At the DD-PBE0 on HSE06 geometries level, scandium replacing hafnium complexed with magnesium replacing hafnium (Sc_Hf–Mg_Hf) in monoclinic HfO2 (0 charge state, S = 1/2, symmetry close to C1) shows a total net spin on hafnium atoms of -0.01 electrons, a total net spin on magnesium atoms of 0.00 electrons, a total net spin on oxygen atoms of 1.01 electrons and a total net spin on scandium atoms of 0.00 electrons.
According to r2SCAN on a learned potential's geometries, a single N atom inserted into amorphous Ta4N (average over simulation cells) (remark: exchange with the host's own atoms wasn't searched, and may be easier; a learned potential made the glass) has a mean elementary jump distance along the easiest system-spanning path of 1.7 Å.
According to rev-vdW-DF2, the band of the O-H stretch of OH bonded to Hf and Ti (one mode per cell) at the reacting site after the step Hf-O-H* + TiCl4 → Hf-O-TiCl3* + HCl (earlier: HfCl4 binds at O-H and loses Cl as HCl, then H2O replaces the grafted group's Cl with OH, releasing HCl (three times)) on α-cristobalite SiO2(101) with 4.9 single silanols per nm² (1.6 nm² cell) (remark: such values missed their lab check in r2SCAN+rVV10; the product may have lower forms) has a harmonic vibrational frequency of 3666 cm⁻¹.
According to PBEsol ΔSCF on r2SCAN+rVV10 geometries, an F atom (bonded to Ta; F-Ta 1.88 Å) of intact adsorbed TaF5 on Ir(111), with a quarter layer of O in fcc hollows (2×2) (coverage 0.98 per nm²) (remark: its lab check passed, but had no case like this; a bond of the surface opens) has a binding energy of the F 1s photoemission line (zero at the Fermi level, calibrated using one measured line) of 683.58 eV.
According to r2SCAN on HSE06 geometries, nitrogen at a substitutional site complexed with nitrogen at a substitutional site (N_C–N_C) in cubic diamond (C) (charge +1, spin 1/2, about D3d symmetry, nucleus: C with 4 C at 1.53 to 1.54 Å, 2.92 Å from the atom with the most spin, mean of 6 alike) has a spin-up minus spin-down electron count in the atom's Voronoi cell of 0.000 electrons.
According to HSE06, S on O's site next to a vacancy of O in beta-Ga2O3 (C2/m) (in its lowest form at each charge) (remark: not checked against measurements) has a relaxation volume of the defect with charge +2, electron chemical potential at the VBM of 15.5 Å3, a trace of the relaxation volume tensor for q = +2, E_F at the CBM of 30.4 Å3, a formation energy shift per percent of tensile biaxial (001) strain, q = +2, at E_F = E_V of -160 meV/% and a first derivative of the defect formation energy with respect to tensile strain, [100] uniaxial stress, q = +2, Fermi level pinned at the top of the valence band of 14 meV/%.
At the LAK ΔSCF on r2SCAN geometries level, an O atom (of a hydroxyl; neighbours Zn at 2.17 Å (which has 5 O), In at 2.19 Å (5 O), In at 2.34 Å (6 O); H at 0.969 Å; 0.97 Å from the defect) at interstitial H (charge +1; as a hydroxyl; nearest metals Zn at 2.5 Å, In at 2.6 Å, In at 2.6 Å, In at 3.0 Å and Zn at 3.2 Å) in amorphous In-Zn oxide (In:Zn = 5:1) (remark: a learned potential made the glass; without the cell's charged background, about 0.2 eV higher per unit of positive charge) shows an O 1s XPS binding energy shift vs. the mean over O atoms in the defect-free film of 2.33 eV.
According to PBE0-D3(BJ)//ωB97X-D3(BJ), the gas-phase dissociative ionization e⁻ + ZrCl2(NMe2)2 → ZrCl2(NMe2) + NMe2⁺ (rearranged) + 2 e⁻ (remark: not checked against measurements) has a thermodynamic energy threshold E_thr at 0 K of 9.57 eV.
According to one-shot HSE06 on r2SCAN+rVV10 orbitals and geometries, a theta-Al2O3 (001) slab model (space group C2/m, 6 cation layers, no substrate) (Miller indices referred to a 11.8 × 2.9 × 5.6 Å cell, clean surface) (remark: not checked against measurements) has a specific surface energy (mean of both faces) of 1.9 J m-2 and an energy relative to bulk α-corundum (R-3c) of 382.8 meV per cation.
According to r²SCAN, an O atom (bonded to 1 Ga and 2 Zn; 3.21 Å from the defect) at an O vacancy holding one H (charge +1; as H on metal; the missing O was bonded to 2 Ga and 1 Zn; nearest metals Zn at 1.7 Å, Ga at 1.8 Å, Ga at 3.1 Å, Ga at 3.3 Å and Ga at 3.3 Å) in Ga-Zn-O in the amorphous phase (Ga:Zn at. ratio 2:1) (remark: such values missed their lab check; a learned potential made the glass) has a ¹⁷O NMR quadrupolar coupling parameter C_Q of -3.73 MHz and a η_Q of 0.88.
According to r2SCAN with semicore states, a Ga atom (bonded to 4 O at 1.81 to 1.91 Å) in Ga-Zn-O in the amorphous phase (Ga:Zn at. ratio 1:1) (quenched, defect-free, sample ID 5) (remark: such values missed their lab check; a learned potential made the glass) has a ⁷¹Ga NMR quadrupolar coupling parameter C_Q of -19.1 MHz.
According to rev-vdW-DF2, HCO on C6H6-precovered Mo(110) (1.7 C6H6/nm²) (cell cross-section 1.75 nm^2) has a closest C(ads)–Mo(surf) contact of 2.11 Å, a closest O(ads)–Mo(surf) contact of 2.09 Å, a d(C–H) in the adsorbate of 1.11 Å and a d(C–O) in the adsorbate of 1.43 Å.
At the r2SCAN ΔSCF level, sulfur at a substitutional site complexed with platinum at a substitutional site (S_Si–Pt_Si) in Si (charge -2, atom: S with 2 Si at 2.10 to 2.11 Å, part of the defect) (remark: such values missed their lab check, which had only other elements; one k-point can split like atoms by about 0.3 eV) shows an initial-state term of ΔE_B(S 2p) (reference: S on the Si site, defect charge 0) of -2.24 eV.
At the LAK on r2SCAN geometries level, an O atom (bonded to 1 Ga and 2 Zn; 3.16 Å from the defect) at an O vacancy (charge 0; the missing O was bonded to 1 In, 1 Ga and 2 Zn; nearest metals In at 1.5 Å, Zn at 1.8 Å, Ga at 2.0 Å, Zn at 2.5 Å and Ga at 3.6 Å) in amorphous 1:3:2 indium-gallium-zinc oxide (remark: such values missed their lab check; a learned potential made the glass) shows a ¹⁷O NMR quadrupolar coupling parameter C_Q of 3.65 MHz.
At the r2SCAN+rVV10 level, the reaction GaCl3(g) → GaCl2* + Cl* (dissociative adsorption) at two atoms of one trimer (bare As and bare As) on clean GaAs(111)B-(2×2) surface (periodic surface cell, 1.66 nm²) (remark: this method missed its lab check on barriers) shows a surface reaction barrier from the adsorbed reactant, E_act of 1.27 eV, an E_TS − E(separated reactants) of 0.38 eV and an E_a,rev of 0.74 eV.
At the rev-vdW-DF2 level, Ru(cymene)(tmm) adsorbed on Ru(0001) precovered with 7.5 NH per nm² (1.59 nm² cell, cymene: p-cymene, tmm: trimethylenemethane) (remark: the layer has a lower arrangement that the search missed) shows a q_ads (Bader) of -0.04 e, an adsorption-induced work function change of -0.08 eV and a highest-frequency harmonic mode of the adsorbate of 3109 cm⁻¹.